Simulation summary

tetragonal Ir9 Mn2 Ru1 (P4/mmm); r2SCAN; free-carrier plasma frequency: 4.89 eV; rms band velocity at the Fermi level: 4.16 ×10⁵ m/s; λ × ρ_0: 9.09 ×10⁻¹⁶ Ω m²; ω_p,min: 3.23 eV; maximum Drude plasma frequency: 5.54 eV; figure of merit ρλ along the optimal transport axis: 7.21 ×10⁻¹⁶ Ω m²
Pd3AgGa2 (P4/mmm); r2SCAN; reflectivity (450 nm): 47 %; reflectivity (550 nm): 56 %; reflectivity (633 nm): 63 %; reflectivity (650 nm): 64 %
V3SBr7 (Cm); r²SCAN+U+rVV10 shifted to the HSE06 gap; n(589 nm) at 38° from c: 2.27; RI at 589 nm (vibration direction 38° from a): 2.58; n_b(589 nm): 2.84
orthorhombic Fe3 Pd3 Rh2 (Pmmm); r2SCAN; d ln μ/d ln V of the magnetic moment μ: 0.31; bulk modulus under hydrostatic loading: 190 GPa
triclinic As2 S1 Se2 (P-1); r²SCAN+rVV10; energy offset between the first and second valence bands: 0.01 eV
Ta4Nb4Rh (I4/mmm); r2SCAN; calculated band gap with SOC: 0.00 eV
monoclinic Ca4 S1 Se1 Te2 (P2/m); r²SCAN+rVV10; bulk modulus B_0: 49 GPa
Ta2Co3Si (P63/mmc); r2SCAN; net μ_spin (SOC): 0.27 μB per formula unit
tetragonal B2 Mo1 Ru5 Sc2 (P4/mbm); r2SCAN; DOS(E_F): 0.57 per eV per atom
tetragonal La1 S1 Sn1 (P4/nmm); r²SCAN+rVV10; elastic stiffness C11: 132 GPa; elastic stiffness C12: 64.8 GPa; elastic stiffness C13: 31.5 GPa; elastic stiffness C33: 123 GPa; elastic stiffness C44: 29.2 GPa; elastic stiffness C66: 69.0 GPa
rhombohedral O8 Rb1 Rh1 Se2 (R-3); r2SCAN; energy offset between the first and second valence bands: 0.31 eV
Mg3As2 (P42/nmc); r2SCAN; shortest Mg–As distance: 2.56 Å